First-principles data

[r²SCAN] monoclinic Ga2AlPAs2 (Cm, No. 8): mean electronic relative permittivity = 9.647, long-wavelength refractive index (mean over directions) = 3.106